surface reaction Zr(C$_2$H$_5$)Br$_3$* + H* → ZrBr$_3$* + C$_2$H$_6$* on D0₂₃-structured ZrAl$_3$(110) terminated by Al
functional: rev-vdW-DF2
r(Zr···C) of the scissile bond in the transition structure: 2.44 angstrom
r(C···H) of the newly forming bond in the transition structure: 1.51 angstrom
abs(ν$_{imag}$) at the TS, rigid slab: 905 cm^-1
net QTAIM charge on the adsorbate in the transition state: -1.32 e
change in forward activation energy on including zero-point energy: 0.00 eV